First-principles data

When NbS2Br2 (space group C2/m) is calculated with DFT-r2SCAN, the K_0 is 18 GPa.

We ran r²SCAN+U on phenacite-type Li2MoO4 and found that its K_0 is 47 GPa.

When Pd5AgAu3In (space group P4/nmm) is calculated with DFT-r2SCAN, the K_0 is 156 GPa.

We ran DFT-r2SCAN on Ni2CoGa (space group I4/mmm) and found that its K_0 is 195 GPa.

We ran r²SCAN+U on PtTi5O12 (space group P2/c) and found that its K_0 is 234 GPa.

When CdZn2F6 (space group Pbcn) is calculated with DFT-r2SCAN, the K_0 is 66 GPa.

When beta-Mn2V2O7 (space group C2/m) is calculated with r²SCAN+U, the K_0 is 100 GPa.

We ran DFT-PBEsol on KAgIn2S4 (space group I-42m) and found that its K_0 is 46 GPa.

When In3GaGe10N16 (space group P1) is calculated with DFT-r2SCAN, the K_0 is 168 GPa.

We ran DFT-r2SCAN on Nd8O9Se3 (space group C2/m) and found that its K_0 is 93 GPa.

We ran DFT-r2SCAN on RuIr (space group P4/nmm) and found that its K_0 is 359 GPa.

When FeNi24Ga4Si3 (space group Pm-3m) is calculated with DFT-r2SCAN, the K_0 is 217 GPa.

When Cr5C4 (space group I4/m) is calculated with DFT-r2SCAN, the K_0 is 194 GPa.

We ran r²SCAN+U on Rb2UO4 (space group I4/mmm) and found that its K_0 is 59 GPa.

When Pb3CdS4 (space group C2/m) is calculated with r²SCAN+rVV10, the K_0 is 62 GPa.

When NbV2C2 (space group R-3m) is calculated with DFT-r2SCAN, the K_0 is 243 GPa.